Computed values

crystal; space group; theory; result; experiment
YFe2Si2; I4/mmm; MGGAC; density of states within about 0.2 eV of the Fermi level 0.861 states/eV per atom; -
trigonal Mg3P2; P-3m1; revM06; calculated band gap 3.15 eV; Mg3P2 (Ia-3): band gap = 1.6 eV (approximate value)
rhombohedral In4NAs2Sb; R3m; DFT (PBEsol); calculated band gap 0.00 eV; -
rhombohedral NaIBr6; R-3; vdW-DF-C09; calculated band gap 1.09 eV; -